## initially bare ZrN(100), after adsorbing 2.4 F per nm², 0.84 nm² cell
r2SCAN+rVV10 results
remark: from a provisional projection
avg. ICOHP (Zr–N back bonds, intact), before modification, surface Zr binding 1 added F: -3.69 eV
mean ICOHP of the intact Zr–N back bonds after modification, for surface Zr bonded to 1 added F: -3.26 eV

## amorphous HfO₂/monolayer WSe₂ stack, added F atom (bonded to 1 Hf at 1.94 Å; 0.1 Å into the monolayer WSe2 from the interface) at a Se vacancy with added 2 F (charge 0; 1.3 Å into the monolayer WSe2 from the interface) in a stack
HSE06 on HSE06+D3(BJ) geometries results
remark: one small model of the interface
ground-state F partial charge from intrinsic atomic orbitals: -0.54 e

## diamond cubic Si [Fd-3m], Se on Si's site next to Sn on Si's site, in its lowest form at each charge
DD-r2SCAN results
lowest principal elastic dipole moment at charge +1 and EF = Ev (positive sign: defect expands the lattice): 7.7 eV
intermediate principal double-force moment of the defect (elastic dipole, positive = expansive), charge +1, Fermi level at the top of the valence band: 11.3 eV
largest eigenvalue of the defect force-dipole tensor at charge +1, with the Fermi level at the valence band edge (positive when the defect expands the lattice): 11.3 eV

## adlayer of NiCp on Al-terminated NiAl(100), 1.0 nm² cell
optB88-vdW//rev-vdW-DF2 results
remark: not checked against measurements
average formation energy per adsorbate at a coverage of 1.0 nm⁻², relative to bulk Ni and gas-phase CH₄ and H₂: 3.52 eV
average formation energy per adsorbate at a coverage of 2.0 nm⁻², relative to bulk Ni and gas-phase CH₄ and H₂: 3.59 eV
average formation energy per adsorbate at a coverage of 3.0 nm⁻², relative to bulk Ni and gas-phase CH₄ and H₂: 3.69 eV
average formation energy per adsorbate at a coverage of 4.0 nm⁻², relative to bulk Ni and gas-phase CH₄ and H₂: 4.18 eV

## amorphous In-Ga-Zn oxide (In:Ga:Zn = 1:4:1), O atom (neighbours Ga at 1.83 Å (which has 4 O), Zn at 1.95 Å (4 O), Ga at 1.96 Å (3 O); 2.96 Å from the defect) at an O vacancy with one H 2.0 Å away (charge -1; as H on metal; the missing O was bonded to 1 In and 2 Ga; the metals nearest to the vacant site are Ga at 1.5 Å, In at 1.6 Å, Ga at 2.3 Å, Ga at 3.3 Å and Zn at 3.6 Å)
LAK ΔSCF on r2SCAN geometries results
remark: not checked against measurements; a learned potential made the glass; metals trap two of the electrons, and in HSE06 such forms are almost never as stable as charge +1; without the cell's charged background, about 0.2 eV higher per unit of positive charge
ΔBE(O 1s) relative to the O mean in the defect-free film: 0.27 eV

## amorphous gallium-zinc oxide (1:1 Ga:Zn), O atom (bonded to 2 Ga and 1 Zn at 1.80 to 1.95 Å), defect-free, quenched sample 4
LAK on r2SCAN geometries results
remark: such values missed their lab check; a learned potential made the glass; the sign means little, as η is near 1
oxygen-17 quadrupolar coupling C_Q: 4.41 MHz

## adsorbate-free Cu(100) surface, ordered monolayer of the amine C10H6F17N (R-NH2 → RNH2*, R = 1H,1H,2H,2H-perfluorodecyl), 2.63 molecules per nm², 1 per cell
BEEF-vdW on rev-vdW-DF2 geometries results
remark: not checked against measurements
reaction energy per molecule relative to the uncoated surface and gas-phase molecules (negative = favorable): -1.34 eV
work function of the bare surface: 4.74 eV

## C₂H₅ adsorbed on Mo(110) already carrying 2.7 CH₂CHCH₂ adsorbates per square nanometre, 1.12 nm² cell
rev-vdW-DF2 results
total net Bader charge summed over the adsorbate atoms: -0.55 e
adsorption-induced work function change: -0.28 eV
highest harmonic vibrational frequency of the adsorbate: 3003 cm^-1

## HfSiO4 [I41/amd], F on O's site next to interstitial H, charge +1, spin 1/2, about C1 symmetry, nucleus: Hf with 8 O at 2.11 to 2.27 Å, 4.11 Å from the atom with the most spin
DD-PBE0 on HSE06 geometries results
remark: this charge is never the stable one
integrated spin magnetization in the atom's Voronoi volume: 0.005 electrons

## net reaction RhH(PF₃)₄ + 1/2 O₃ → Rh + 4 PF₃ + 1/2 O₂ + 1/2 H₂O (solid Rh, all other species gaseous)
ωB97M(2) with measured sublimation enthalpies results
remark: the same calculation in ωB97M-V missed its lab check
reaction enthalpy ΔH at T = 298 K: -0.04 eV

## the reaction Si2H6* → 2 SiH3* on Si-terminated tetragonal MoSi2(112) precovered with 4.0 N(CH3)2 per nm², 1.24 nm² cell
harmonic transition-state theory on rev-vdW-DF2 results
remark: this method missed its lab check on clean surfaces' barriers; the barrier may be too high, as the path starts above the reactants' lowest state
log10 of the forward rate constant in s⁻¹ at 200 °C: -3.9
log10 of the forward rate constant in s⁻¹ at 300 °C: -1.4
log10 of the forward rate constant in s⁻¹ at 400 °C: 0.4
decadic logarithm of the reactive sticking coefficient at 300 °C in the absence of blocking by the layer: -14.0

## gas-phase oxidative addition of CH₃CH₂I to Pt(PF₃)₃ to form Pt(C₂H₅)I(PF₃)₃
ωB97X-D3(BJ) results
remark: the path may end in a higher isomer of the product
entropy change of the reaction at 298 K and 1 bar: -189.4 J/(mol K)
ZPE contribution to the enthalpy of reaction: 5.5 kJ mol⁻¹

## capacitor at V = 0 (film: wurtzite Al₀.₆₇Sc₀.₃₃N (0001), both electrodes: TiN (111) with Ti termination), 8 cation planes thick, ordered alloy with zigzag chains of the rarer cation, rock-salt TiN strained to fit the film, abrupt single-domain model, polarized from bottom to top, with one N vacancy in the outermost layer at the bottom interface, one per 55 Å², neutral cell
PBEsol on r2SCAN+rVV10 geometries results
remark: not checked against measurements; the electrode is strained by up to 5.6%
vacancy creation energy referred to N₂ at 0 K, with no correction: 3.08 eV

## gaseous Pd(OH)(dmap)⁻, doublet, anion of: (1-dimethylamino-2-propoxo)(hydroxo)palladium
ωB97X-D3(BJ) results
length of the shortest bond between central Pd and ligand O: 2.069 Å
maximum Pd–O distance (central atom to ligand): 2.090 Å
Pd–N interatomic distance: 2.303 Å
θ_min(N–Pd–O): 82 degrees
largest N–Pd–O bond angle: 94 degrees
θ_O-Pd-O: 175 degrees

## low-density amorphous structure of InGaZnO₄ at 5.53 grams per cubic centimetre, In atom (bonded to 6 O; 3.21 Å from the defect) at an O vacancy with one H 2.2 Å away (charge -1; as H on metal; the missing O was bonded to 2 In and 1 Ga; the metals nearest to the vacant site are In at 1.4 Å, In at 1.9 Å, Ga at 2.9 Å, Zn at 3.0 Å and Ga at 3.1 Å)
LAK on r2SCAN geometries results
remark: such values missed their lab check, which had only other elements; a learned potential made the glass; it may ionize in a larger cell; metals trap two of the electrons, and in HSE06 such forms are almost never as stable as charge +1
¹¹⁵In quadrupolar coupling constant C_Q: 262 MHz

## protolysis of Al(CH₃CH(CH₃)O)(CH₃)₂ by CH₃CH₂OH in the gas phase, giving Al(CH₃CH(CH₃)O)(CH₃CH₂O)(CH₃) and CH₄
ωB97M-V//ωB97X-D3(BJ) results
remark: this method missed its lab check on activation energies
activation enthalpy at 298 K relative to the separated reactants on the singlet surface: -17.9 kJ mol⁻¹

## hexagonal BN, Al–Si complex (AlB–SiB), at the measured lattice, charge +1, atom: N with 1 B at 1.41 Å, 1 Si at 1.63 Å and 1 Al at 1.77 Å, 1.6 Å from the defect
HSE06 ΔSCF on r2SCAN geometries results
remark: such values missed their lab check
change in nitrogen 1s binding energy from its perfect-crystal value: -0.36 eV

## abstraction reaction Ta(CH₃O)₅ + CH₃ → Ta(CH₃O)₄(HCHO) + CH₄ in the gas phase
ωB97X-D3(BJ) results
Ta Hirshfeld charge (first product): 0.88 e
interatomic distance R(C-H) of the newly created bond in the second product: 1.10 Å
Mayer bond order of the new C-H bond in the second product: 1.00
Hirshfeld (stockholder) charge on the second product's C atom: -0.17 e

## In2O3 (Ia-3) with Mo on 3.12% of the In sites (9.5×10²⁰ cm⁻³), periodic array of neutral dopants, site beside 6 O, at the undoped r2SCAN lattice, site symmetry -3, no spin-orbit coupling
DFT-r2SCAN results
remark: not checked against measurements; another form is close in energy, and other methods may prefer it; dopant states pin the Fermi level, so the carrier count is an estimate
CBM weight on Mo: 3.4 %
minority-minus-majority spin splitting of the conduction band minimum (CBM): 0.048 eV

## Ir [Fm3̄m], self-supporting film (orientation (111), thickness 3.11 nm), 14 atomic layers, with 7.8 F atoms/nm² adsorbed in an ordered layer on the top face, 300 K, current along [10-1]
PBEsol + non-self-consistent spin-orbit coupling on rescaled r2SCAN geometries results
remark: not checked against measurements
Sharvin conductance per unit width with EF shifted by -0.2 eV: 54.0 G₀/nm
Sharvin conductance per unit width with EF shifted by -0.1 eV: 54.7 G₀/nm
Sharvin conductance per unit width with EF shifted by +0.1 eV: 54.4 G₀/nm
Sharvin conductance per unit width with EF shifted by +0.2 eV: 53.2 G₀/nm

## ZrH₃Cl + SiH₄ → ZrH₄ + SiH₃Cl (gas-phase ligand exchange)
ωB97X-D3(BJ) results
entropy change of the reaction at 298 K and 1 bar: -1.3 J/(mol K)
ZPE contribution to the enthalpy of reaction: -3.2 kJ mol⁻¹

## gaseous MnCp(C2Me2)(CO), name: (2-butyne)(carbonyl)(cyclopentadienyl)manganese
ωB97M-V//ωB97X-D3(BJ) results
remark: a ground state's spin is unsure
ground state multiplicity M: 3

## θ-Al₂O₃, F–H complex (F_O–Hᵢ), charge +1, spin 1/2, on the O site with 3 Al at a mean 1.83 Å, about C1 symmetry, nucleus: F with 3 Al at 1.86 to 2.13 Å, part of the defect, 2.19 Å from the atom with the most spin
DFT-HSE06 results
remark: this charge is never the stable one; in a test radical the isotropic part was over 25% off the all-electron value
a_iso(¹⁹F): 354 MHz
¹⁹F dipolar hyperfine coupling T (A∥ = A_iso + 2T): 46.7 MHz

## amorphous In-Ga oxide (In:Ga = 1:1), Ga atom (bonded to 4 O; 3.96 Å from the defect) at an O vacancy (charge +2; the missing O was bonded to 1 In and 2 Ga; nearest metals Ga at 2.1 Å, In at 2.3 Å, Ga at 2.4 Å, Ga at 3.0 Å and In at 3.5 Å)
DFT-r2SCAN results
remark: not checked against measurements; a learned potential made the glass; without the cell's charged background, about 0.2 eV higher per unit of positive charge; with the core hole its sign may differ
Ga 1s XPS binding energy shift (initial-state approximation) referenced to the mean of all Ga sites in the defect-free film: 0.05 eV
initial-state chemical shift of the Ga 1s XPS binding energy from the same atom's defect-free value: 0.32 eV